Simulation summary

Ba3Si2O7 (P21/c) / r2SCAN meta-GGA / εs: 9.4
ScAlO3 (R3c) / r2SCAN meta-GGA / εs: 14.9